Computed values

1. the gas-phase reaction Ni(CO)3(PMe3) → Ni(CO)2(PMe3) + CO: PBE0-D3(BJ) Ni-C distance to the leaving ligand in the reactant 1.780 Å, total Wiberg-Mayer bond order to the leaving ligand 0.67, relaxed force constant of the bond that breaks 255 N/m, Bader charge on the leaving ligand in the reactant -0.20 e, electronic dissociation energy to unrelaxed fragments 187 kJ/mol
2. gas-phase reaction NiCl2(CO) → NiCl2 + CO: PBE0-D3(BJ) (remark: a ground state's spin is unsure) Ni-C distance to the leaving ligand in the reactant 1.959 Å, total Wiberg-Mayer bond order to the leaving ligand 0.42, relaxed force constant of the bond that breaks 98 N/m, Bader charge on the leaving ligand in the reactant 0.07 e, electronic dissociation energy to unrelaxed fragments 75 kJ/mol